Computed values

r²SCAN predicts that an O atom (bonded to 2 In and 1 Ga; 3.10 Å from the defect) at an O vacancy (charge 0; the missing O was bonded to 1 In, 1 Ga and 1 Zn; nearest metals Zn at 1.3 Å, Ga at 2.0 Å, In at 2.4 Å, Ga at 3.2 Å and Ga at 3.5 Å) in amorphous InGaZnO4 generated with a cooling rate of 270 K/ps (remark: not checked against measurements; a learned potential made the glass; with the core hole its sign may differ) has an initial-state O 1s core-level binding energy shift relative to the O average in the defect-free film of -0.07 eV and an initial-state O 1s core-level shift (CLS) from the same atom's binding energy in the pristine structure of 0.17 eV.
r²SCAN predicts that an O atom (bonded to 2 Ga and 1 Zn; 3.29 Å from the defect) at an O vacancy (charge 0; the missing O was bonded to 1 In and 2 Ga; nearest metals Ga at 1.4 Å, Ga at 1.7 Å, In at 2.3 Å, Ga at 3.5 Å and Zn at 3.6 Å) in a-InGaZnO (In:Ga:Zn = 2:3:1) (remark: not checked against measurements; a learned potential made the glass; with the core hole its sign may differ) has an initial-state O 1s core-level binding energy shift relative to the O average in the defect-free film of -0.50 eV and an initial-state O 1s core-level shift (CLS) from the same atom's binding energy in the pristine structure of -0.09 eV.
r²SCAN gives an O atom (of a hydroxyl; neighbours In at 2.17 Å (which has 5 O), In at 2.32 Å (6 O), In at 2.37 Å (6 O); H at 0.978 Å; 0.98 Å from the defect) at interstitial H (charge -1; as a hydroxyl; nearest metals In at 2.6 Å, In at 2.7 Å, In at 2.8 Å, In at 2.9 Å and In at 3.1 Å) in amorphous oxide of In and Ga in the atomic ratio 3:1 (remark: not checked against measurements; a learned potential made the glass; it may ionize in a larger cell; metals trap two of the electrons, and in HSE06 such forms are almost never as stable as charge +1; without the cell's charged background, about 0.2 eV higher per unit of positive charge; with the core hole its sign may differ) an initial-state O 1s core-level binding energy shift relative to the O average in the defect-free film of 1.10 eV and an initial-state O 1s core-level shift (CLS) from the same atom's binding energy in the pristine structure of 0.92 eV.
r²SCAN gives an O atom (bonded to 3 In and 1 Ga; 3.72 Å from the defect) at interstitial H (charge +1; as a hydroxyl; nearest metals In at 2.4 Å, In at 2.8 Å, Zn at 2.8 Å, In at 2.8 Å and In at 2.9 Å) in a-InGaZnO (In:Ga:Zn = 3:1:1) (remark: not checked against measurements; a learned potential made the glass; without the cell's charged background, about 0.2 eV higher per unit of positive charge; with the core hole its sign may differ) an initial-state O 1s core-level binding energy shift relative to the O average in the defect-free film of -0.20 eV and an initial-state O 1s core-level shift (CLS) from the same atom's binding energy in the pristine structure of -0.04 eV.
r²SCAN gives an O atom (bonded to 4 In; 3.04 Å from the defect) at an O vacancy (charge +2; the missing O was bonded to 3 In and 2 Zn; nearest metals In at 2.0 Å, In at 2.4 Å, Zn at 2.5 Å, Zn at 2.7 Å and In at 2.7 Å) in amorphous oxide of In and Zn in the atomic ratio 1:1 (remark: not checked against measurements; a learned potential made the glass; without the cell's charged background, about 0.2 eV higher per unit of positive charge; with the core hole its sign may differ) an initial-state O 1s core-level binding energy shift relative to the O average in the defect-free film of 0.39 eV and an initial-state O 1s core-level shift (CLS) from the same atom's binding energy in the pristine structure of -0.01 eV.
r²SCAN predicts that an O atom (bonded to 4 In; 3.36 Å from the defect) at interstitial H (charge +1; as a hydroxyl; nearest metals In at 2.5 Å, In at 2.6 Å, In at 2.7 Å, In at 2.8 Å and In at 3.0 Å) in amorphous form of In2O3 (remark: not checked against measurements; a learned potential made the glass; without the cell's charged background, about 0.2 eV higher per unit of positive charge; with the core hole its sign may differ) has an initial-state O 1s core-level binding energy shift relative to the O average in the defect-free film of 0.17 eV and an initial-state O 1s core-level shift (CLS) from the same atom's binding energy in the pristine structure of 0.12 eV.
r²SCAN gives an O atom (bonded to 2 In and 2 Zn; 2.88 Å from the defect) at interstitial H (charge +1; as a hydroxyl; nearest metals Zn at 2.3 Å, Zn at 2.4 Å, Zn at 2.4 Å, In at 2.5 Å and Zn at 2.6 Å) in a-InGaZnO (In:Ga:Zn = 1:1:4) (remark: not checked against measurements; a learned potential made the glass; includes a lasting rearrangement of the glass; without the cell's charged background, about 0.2 eV higher per unit of positive charge; with the core hole its sign may differ) an initial-state O 1s core-level binding energy shift relative to the O average in the defect-free film of 0.57 eV and an initial-state O 1s core-level shift (CLS) from the same atom's binding energy in the pristine structure of 0.12 eV.
r²SCAN predicts that an O atom (bonded to 3 In and 1 Ga; 3.95 Å from the defect) at an O vacancy (charge +2; the missing O was bonded to 2 In and 2 Ga; nearest metals Ga at 2.2 Å, In at 2.6 Å, In at 2.7 Å, Ga at 2.7 Å and Ga at 3.4 Å) in amorphous oxide of In and Ga in the atomic ratio 2:1 (remark: not checked against measurements; a learned potential made the glass; without the cell's charged background, about 0.2 eV higher per unit of positive charge; with the core hole its sign may differ) has an initial-state O 1s core-level binding energy shift relative to the O average in the defect-free film of -0.10 eV and an initial-state O 1s core-level shift (CLS) from the same atom's binding energy in the pristine structure of 0.14 eV.